First-principles data

compound	system	functional	remark	quadrupole coupling C_Q of ¹⁷O [MHz]
InGaZnO₄ (amorphous, low density, 5.24 g/cm³)	O atom (bonded to 2 In and 2 Ga; 2.88 Å from the defect) at an O vacancy (charge 0; the missing O was bonded to 2 In and 2 Zn; nearest metals In at 1.5 Å, Zn at 2.3 Å, In at 2.3 Å, Zn at 3.3 Å and Ga at 3.4 Å)	HSE06 on r²SCAN geometries	such values missed their lab check; a learned potential made the glass	3.01